Relaxed structures from a DFT study of the reaction Br* + H* → HBr (ligand's removal by adsorbed hydrogen; following HBr → Br* + H*) on bare Co(0001)

They can include metastable forms and reference structures, such as a clean host or a free molecule. Learned potentials proposed many of the starting structures, and made any amorphous part.

A slab (BrCo64H, net moment 115 μB), relaxed in r2SCAN+rVV10 with the first 32 atoms held:
66
Lattice="9.8533 0 0 -4.9267 8.5332 0 0 0 20" pbc="T T F"
Co 0 1.422 6
Co 2.463 1.422 6
Co 4.927 1.422 6
Co 7.39 1.422 6
Co -1.232 3.555 6
Co 1.232 3.555 6
Co 3.695 3.555 6
Co 6.158 3.555 6
Co -2.463 5.689 6
Co 0 5.689 6
Co 2.463 5.689 6
Co 4.927 5.689 6
Co -3.695 7.822 6
Co -1.232 7.822 6
Co 1.232 7.822 6
Co 3.695 7.822 6
Co 1.232 0.711 8.001
Co 3.695 0.711 8.001
Co 6.158 0.711 8.001
Co 8.622 0.711 8.001
Co 0 2.844 8.001
Co 2.463 2.844 8.001
Co 4.927 2.844 8.001
Co 7.39 2.844 8.001
Co -1.232 4.978 8.001
Co 1.232 4.978 8.001
Co 3.695 4.978 8.001
Co 6.158 4.978 8.001
Co -2.463 7.111 8.001
Co 0 7.111 8.001
Co 2.463 7.111 8.001
Co 4.927 7.111 8.001
Co -0.01 1.417 10.065
Co 2.458 1.422 10.056
Co 4.926 1.423 10.057
Co 7.394 1.42 10.066
Co -1.235 3.56 10.054
Co 1.233 3.555 10.05
Co 3.693 3.561 10.056
Co 6.152 3.562 10.057
Co -2.465 5.69 10.062
Co -0.005 5.69 10.054
Co 2.463 5.701 10.065
Co 4.92 5.702 10.078
Co -3.709 7.821 10.078
Co -1.24 7.825 10.057
Co 1.236 7.821 10.066
Co 3.695 7.823 10.122
Co 1.245 0.734 11.975
Co 3.691 0.704 11.978
Co 6.138 0.724 11.974
Co 8.62 0.756 12.05
Co -0.001 2.85 11.97
Co 2.459 2.847 11.981
Co 4.931 2.852 11.979
Co 7.384 2.856 11.967
Co -1.222 4.972 11.982
Co 1.226 4.976 11.97
Co 3.682 4.955 11.976
Co 6.162 4.968 12.005
Co -2.453 7.113 12.006
Co -0.012 7.11 11.967
Co 2.424 7.091 12.05
Co 4.958 7.093 12.107
H -3.616 6.354 13.03
Br 3.574 7.894 14.064

A slab (BrCo64H, net moment 115 μB), relaxed in r2SCAN+rVV10 with the first 32 atoms held:
66
Lattice="9.8533 0 0 -4.9267 8.5332 0 0 0 20" pbc="T T F"
Co 0 1.422 6
Co 2.463 1.422 6
Co 4.927 1.422 6
Co 7.39 1.422 6
Co -1.232 3.555 6
Co 1.232 3.555 6
Co 3.695 3.555 6
Co 6.158 3.555 6
Co -2.463 5.689 6
Co 0 5.689 6
Co 2.463 5.689 6
Co 4.927 5.689 6
Co -3.695 7.822 6
Co -1.232 7.822 6
Co 1.232 7.822 6
Co 3.695 7.822 6
Co 1.232 0.711 8.001
Co 3.695 0.711 8.001
Co 6.158 0.711 8.001
Co 8.622 0.711 8.001
Co 0 2.844 8.001
Co 2.463 2.844 8.001
Co 4.927 2.844 8.001
Co 7.39 2.844 8.001
Co -1.232 4.978 8.001
Co 1.232 4.978 8.001
Co 3.695 4.978 8.001
Co 6.158 4.978 8.001
Co -2.463 7.111 8.001
Co 0 7.111 8.001
Co 2.463 7.111 8.001
Co 4.927 7.111 8.001
Co 0.002 1.421 10.059
Co 2.456 1.42 10.057
Co 4.916 1.421 10.05
Co 7.388 1.421 10.052
Co -1.236 3.557 10.057
Co 1.23 3.558 10.053
Co 3.691 3.568 10.06
Co 6.153 3.561 10.052
Co -2.468 5.697 10.059
Co -0.002 5.692 10.052
Co 2.463 5.693 10.095
Co 4.919 5.699 10.104
Co -3.711 7.817 10.067
Co -1.24 7.825 10.057
Co 1.236 7.819 10.059
Co 3.696 7.818 10.104
Co 1.231 0.717 12.013
Co 3.701 0.719 11.981
Co 6.15 0.709 11.97
Co 8.607 0.752 11.979
Co -0.001 2.839 11.973
Co 2.458 2.838 11.967
Co 4.918 2.844 11.971
Co 7.388 2.847 11.977
Co -1.239 4.984 11.971
Co 1.197 4.961 11.982
Co 3.698 4.959 12.05
Co 6.183 4.95 11.979
Co -2.461 7.112 12.011
Co -0.011 7.115 11.964
Co 2.445 7.128 12.048
Co 4.928 7.114 12.121
H -3.632 7.858 13.06
Br 3.54 6.319 14.084

A slab (BrCo64H, net moment 115.1 μB), relaxed in r2SCAN+rVV10 with the first 32 atoms held:
66
Lattice="9.8533 0 0 -4.9267 8.5332 0 0 0 20" pbc="T T F"
Co 0 1.422 6
Co 2.463 1.422 6
Co 4.927 1.422 6
Co 7.39 1.422 6
Co -1.232 3.555 6
Co 1.232 3.555 6
Co 3.695 3.555 6
Co 6.158 3.555 6
Co -2.463 5.689 6
Co 0 5.689 6
Co 2.463 5.689 6
Co 4.927 5.689 6
Co -3.695 7.822 6
Co -1.232 7.822 6
Co 1.232 7.822 6
Co 3.695 7.822 6
Co 1.232 0.711 8.001
Co 3.695 0.711 8.001
Co 6.158 0.711 8.001
Co 8.622 0.711 8.001
Co 0 2.844 8.001
Co 2.463 2.844 8.001
Co 4.927 2.844 8.001
Co 7.39 2.844 8.001
Co -1.232 4.978 8.001
Co 1.232 4.978 8.001
Co 3.695 4.978 8.001
Co 6.158 4.978 8.001
Co -2.463 7.111 8.001
Co 0 7.111 8.001
Co 2.463 7.111 8.001
Co 4.927 7.111 8.001
Co 1.225 3.554 10.047
Co 0 1.422 10.061
Co 2.462 1.413 10.078
Co 4.912 1.418 10.069
Co 7.385 1.423 10.059
Co -1.237 3.561 10.057
Co 3.691 3.557 10.053
Co 6.157 3.563 10.051
Co -2.466 5.709 10.084
Co -0.006 5.697 10.06
Co 2.46 5.689 10.053
Co 4.919 5.693 10.059
Co -3.686 7.82 10.073
Co -1.241 7.823 10.125
Co 1.22 7.823 10.06
Co 3.693 7.826 10.051
Co 1.202 0.732 12.011
Co 6.172 0.721 11.973
Co 8.607 0.715 11.98
Co 0.003 2.847 11.976
Co 2.457 2.842 11.969
Co 4.923 2.857 11.972
Co 7.383 2.854 11.982
Co -1.236 4.964 11.975
Co 1.235 4.969 11.966
Co 3.695 4.979 11.974
Co 6.153 4.969 11.978
Co 0.045 7.082 12.032
Co 2.473 7.106 11.961
Co 4.906 7.103 12.001
Co 3.709 0.763 12.062
Co -2.498 7.096 12.138
H -3.834 7.841 13.043
Br -1.01 7.858 14.071

A slab (BrCo64H, net moment 114.9 μB), relaxed in r2SCAN+rVV10 with the first 32 atoms held:
66
Lattice="9.8533 0 0 -4.9267 8.5332 0 0 0 20" pbc="T T F"
Co 0 1.422 6
Co 2.463 1.422 6
Co 4.927 1.422 6
Co 7.39 1.422 6
Co -1.232 3.556 6
Co 1.232 3.556 6
Co 3.695 3.556 6
Co 6.158 3.556 6
Co -2.463 5.689 6
Co 0 5.689 6
Co 2.463 5.689 6
Co 4.927 5.689 6
Co -3.695 7.822 6
Co -1.232 7.822 6
Co 1.232 7.822 6
Co 3.695 7.822 6
Co 1.232 0.711 8.001
Co 3.695 0.711 8.001
Co 6.158 0.711 8.001
Co 8.622 0.711 8.001
Co 0 2.844 8.001
Co 2.463 2.844 8.001
Co 4.927 2.844 8.001
Co 7.39 2.844 8.001
Co -1.232 4.978 8.001
Co 1.232 4.978 8.001
Co 3.695 4.978 8.001
Co 6.158 4.978 8.001
Co -2.463 7.111 8.001
Co 0 7.111 8.001
Co 2.463 7.111 8.001
Co 4.927 7.111 8.001
Co 1.223 3.555 10.05
Co -0.002 1.422 10.055
Co 2.466 1.417 10.064
Co 4.916 1.42 10.066
Co 7.383 1.423 10.058
Co -1.237 3.561 10.056
Co 3.691 3.56 10.054
Co 6.157 3.563 10.057
Co -2.465 5.703 10.079
Co -0.008 5.7 10.064
Co 2.462 5.69 10.054
Co 4.92 5.69 10.062
Co -3.688 7.82 10.077
Co -1.239 7.822 10.121
Co 1.22 7.821 10.066
Co 3.695 7.826 10.056
Co 1.213 0.734 11.973
Co 6.173 0.723 11.976
Co 8.62 0.704 11.977
Co 3.691 0.755 12.049
Co -0.001 2.847 11.979
Co 2.459 2.85 11.969
Co 4.927 2.856 11.967
Co 7.379 2.852 11.979
Co -1.224 4.955 11.975
Co 1.232 4.976 11.968
Co 3.681 4.972 11.983
Co 6.15 4.969 12.007
Co 0.035 7.09 12.048
Co 2.471 7.11 11.965
Co 4.912 7.113 12.003
Co -2.499 7.095 12.11
H 6.079 6.357 13.03
Br -1.11 7.892 14.066

A slab (BrCo64H, net moment 115 μB), relaxed in r2SCAN+rVV10 with the first 32 atoms held:
66
Lattice="9.8533 0 0 -4.9267 8.5332 0 0 0 22.5" pbc="T T F"
Co 0 1.422 6
Co 2.463 1.422 6
Co 4.927 1.422 6
Co 7.39 1.422 6
Co -1.232 3.555 6
Co 1.232 3.555 6
Co 3.695 3.555 6
Co 6.158 3.555 6
Co -2.463 5.689 6
Co 0 5.689 6
Co 2.463 5.689 6
Co 4.927 5.689 6
Co -3.695 7.822 6
Co -1.232 7.822 6
Co 1.232 7.822 6
Co 3.695 7.822 6
Co 1.232 0.711 8.001
Co 3.695 0.711 8.001
Co 6.158 0.711 8.001
Co 8.622 0.711 8.001
Co 0 2.844 8.001
Co 2.463 2.844 8.001
Co 4.927 2.844 8.001
Co 7.39 2.844 8.001
Co -1.232 4.978 8.001
Co 1.232 4.978 8.001
Co 3.695 4.978 8.001
Co 6.158 4.978 8.001
Co -2.463 7.111 8.001
Co 0 7.111 8.001
Co 2.463 7.111 8.001
Co 4.927 7.111 8.001
Co -0.011 1.417 10.065
Co 2.457 1.423 10.056
Co 4.925 1.424 10.057
Co 7.393 1.42 10.066
Co -1.236 3.56 10.054
Co 1.232 3.555 10.05
Co 3.691 3.561 10.056
Co 6.151 3.563 10.057
Co -2.466 5.69 10.062
Co -0.006 5.69 10.054
Co 2.462 5.701 10.065
Co 4.919 5.702 10.078
Co -3.71 7.821 10.078
Co -1.241 7.825 10.057
Co 1.235 7.821 10.066
Co 3.694 7.823 10.122
Co 1.245 0.735 11.975
Co 3.69 0.704 11.978
Co 6.137 0.724 11.974
Co 8.619 0.756 12.05
Co 2.458 2.847 11.981
Co -0.002 2.85 11.97
Co 4.93 2.852 11.979
Co 7.383 2.856 11.966
Co -1.222 4.972 11.982
Co 1.225 4.976 11.97
Co 3.681 4.955 11.975
Co 6.161 4.969 12.005
Co -2.454 7.113 12.005
Co -0.013 7.111 11.966
Co 2.423 7.091 12.051
Co 4.957 7.093 12.107
H -3.617 6.354 13.031
Br 3.574 7.895 14.065
